Q: What does RPBE//rev-vdW-DF2 give for the reaction Co(acac)2* → Co(CH3C(O)CHC(CH2)O)(acac)* + H* on Co/Si-terminated CoSi(100) (acac: acetylacetonate)?
A: The activation energy from the adsorbed reactant is 0.86 eV and the apparent activation energy relative to the gas-phase reactant is 0.64 eV.

Task: estimate the rev-vdW-DF2 result for CH3I* dissociation to CH3* + I* at the (110) surface of molybdenum (remark: this method missed its lab check).
Answer: activation energy from the adsorbed reactant 0.25 eV and apparent activation energy relative to the gas-phase reactant -1.04 eV